Simulation summary

[r2SCAN+rVV10] RbTbSe2(10-14)/InSb(110) junction: ideal work of separation (W_sep) = 0.380 J/m^2, shortest interatomic distance across the interface = 2.80 Å, interface dipole = -0.859 eV